Calculated properties

tetragonal TiSb₂ (I4/mcm) | r2SCAN meta-GGA | density ρ: 7.42 g/cc | ΔE vs. competing phases: -38 meV per atom | cohesive energy of the solid: 3.66 eV per atom | Fermi-level density of states: 0.18 per eV per atom
orthorhombic Bi₂CaO₆ (Pnma) | r2SCAN meta-GGA | density ρ: 7.38 g/cc | ΔE vs. competing phases: 16 meV per atom | cohesive energy of the solid: 4.12 eV per atom
monoclinic Zn₃BiBa₅KGe₅O₂₁ (P2₁) | r2SCAN meta-GGA | density ρ: 5.08 g/cc | ΔE vs. competing phases: 35 meV per atom
tetragonal GaInCdGeN₄ (I4̄) | r2SCAN meta-GGA | density ρ: 6.70 g/cc | ΔE vs. competing phases: 36 meV per atom | cohesive energy of the solid: 3.87 eV per atom
orthorhombic SnF₂ (Pbcn) | r2SCAN meta-GGA | density ρ: 4.96 g/cc | ΔE vs. competing phases: -23 meV per atom | cohesive energy of the solid: 4.08 eV per atom; vs experimental value: SnF2 (C2/c): cohesive energy = 3.81 eV per atom (heats of formation); SnF2 (monoclinic, C2/c): density = 4.87 g/cm³ (single crystal)
cubic Pd₃EuO₄ (Pm3̄n) | r2SCAN meta-GGA | density ρ: 8.91 g/cc | ΔE vs. competing phases: -16 meV per atom | cohesive energy of the solid: 4.63 eV per atom | Fermi-level density of states: 0.77 per eV per atom
La5Sn3Se (P63/mcm) | DFT-LDA | density ρ: 7.00 g/cc | ΔE vs. competing phases: -19 meV per atom | Fermi-level density of states: 0.85 per eV per atom
trigonal Al₂ScGe₂ (P3̄m1) | r2SCAN meta-GGA | density ρ: 4.24 g/cc | ΔE vs. competing phases: 12 meV per atom | cohesive energy of the solid: 4.17 eV per atom | Fermi-level density of states: 0.35 per eV per atom
monoclinic SrLaO₄ (Cm) | r2SCAN meta-GGA | density ρ: 4.85 g/cc | ΔE vs. competing phases: 90 meV per atom | cohesive energy of the solid: 5.38 eV per atom
trigonal Ir₂Os (P3₁12) | r2SCAN+rVV10 | density ρ: 22.69 g/cc | ΔE vs. competing phases: 11 meV per atom | cohesive energy of the solid: 7.92 eV per atom | Fermi-level density of states: 0.77 per eV per atom
Zr3In2C2Bi2 (R-3m) | r2SCAN+rVV10 | density ρ: 8.13 g/cc | ΔE vs. competing phases: 43 meV per atom | cohesive energy of the solid: 5.46 eV per atom | Fermi-level density of states: 0.38 per eV per atom
monoclinic SbSe₂ (C2/m) | r2SCAN+rVV10 | density ρ: 5.62 g/cc | ΔE vs. competing phases: -2 meV per atom | cohesive energy of the solid: 2.96 eV per atom
BaPb2As2 (R-3m) | rev-vdW-DF2 | density ρ: 7.26 g/cc | ΔE vs. competing phases: -68 meV per atom
monoclinic Rh₂Ge₃O₉ (C2/c) | r2SCAN meta-GGA | density ρ: 6.82 g/cc | ΔE vs. competing phases: 105 meV per atom | cohesive energy of the solid: 4.82 eV per atom
cubic MgB₁₂ (Fm3̄m) | r2SCAN+rVV10 | density ρ: 2.51 g/cc | ΔE vs. competing phases: 90 meV per atom | cohesive energy of the solid: 5.97 eV per atom; vs experimental value: MgB12 (phase not stated): density = 2.44 g/cm³ (pycnometry)
Ca10As2S7 (P21/c) | r2SCAN meta-GGA | density ρ: 2.76 g/cc | ΔE vs. competing phases: 23 meV per atom | cohesive energy of the solid: 4.64 eV per atom
rhombohedral Ga₂GeSiTe₂ (R3m) | r2SCAN+rVV10 | density ρ: 5.06 g/cc | ΔE vs. competing phases: 14 meV per atom | cohesive energy of the solid: 3.59 eV per atom
monoclinic Ge₃Se₄S (C2/m) | r2SCAN+rVV10 | density ρ: 4.41 g/cc | ΔE vs. competing phases: 129 meV per atom | cohesive energy of the solid: 3.42 eV per atom | Fermi-level density of states: 0.27 per eV per atom
monoclinic Cu₃Ge₂Nb₂O₁₂ (C2/m) | r2SCAN+U | density ρ: 5.96 g/cc | ΔE vs. competing phases: 52 meV per atom
TbMoSi (Pmmn) | r2SCAN meta-GGA | density ρ: 8.03 g/cc | Fermi-level density of states: 0.502 per eV per atom
monoclinic Ti₅ZrN₅ (Cm) | r2SCAN meta-GGA | density ρ: 5.58 g/cc | ΔE vs. competing phases: 36 meV per atom | cohesive energy of the solid: 6.64 eV per atom | Fermi-level density of states: 0.45 per eV per atom
Lu5Y6AgO18 (Cm) | r2SCAN meta-GGA | density ρ: 6.98 g/cc | ΔE vs. competing phases: 69 meV per atom | cohesive energy of the solid: 6.84 eV per atom
CaPbSe2 (P4/mmm) | r2SCAN+rVV10 | density ρ: 6.10 g/cc | cohesive energy of the solid: 4.16 eV per atom
monoclinic Ir₅Sr₃Te₁₃ (C2/m) | DFT (PBEsol) | density ρ: 8.21 g/cc | ΔE vs. competing phases: 97 meV per atom | Fermi-level density of states: 0.50 per eV per atom
tetragonal Al₁₀Ni₁₆CsTe₂ (P4/mmm) | DFT (PBEsol) | density ρ: 6.62 g/cc | ΔE vs. competing phases: 42 meV per atom | Fermi-level density of states: 0.55 per eV per atom
rhombohedral MgSb₂Te₂ (R3̄m) | r2SCAN+rVV10 | density ρ: 6.01 g/cc | cohesive energy of the solid: 2.78 eV per atom | Fermi-level density of states: 0.487 per eV per atom
rhombohedral Sn₅In₆Ni₆Co₃Rb₂ (R3̄m) | r2SCAN+rVV10 | density ρ: 7.34 g/cc | ΔE vs. competing phases: 84 meV per atom | Fermi-level density of states: 0.41 per eV per atom
triclinic NaSr₄GdYAlB₆O₁₈ (P1) | r2SCAN meta-GGA | density ρ: 4.38 g/cc | ΔE vs. competing phases: 23 meV per atom
Cs17Pr18AgS36 (P3m1) | HSEsol | density ρ: 4.54 g/cc | ΔE vs. competing phases: 5 meV per atom
Ti3O3N (Pm-3m) | r2SCAN+rVV10 | density ρ: 4.94 g/cc | cohesive energy of the solid: 6.90 eV per atom | Fermi-level density of states: 0.324 per eV per atom
tetragonal YSe₂ (P4/nmm) | r2SCAN meta-GGA | density ρ: 5.95 g/cc | ΔE vs. competing phases: 43 meV per atom | cohesive energy of the solid: 4.85 eV per atom | Fermi-level density of states: 0.13 per eV per atom
Tb2Ge2O7 (C2/m) | r2SCAN meta-GGA | density ρ: 6.10 g/cc | ΔE vs. competing phases: 21 meV per atom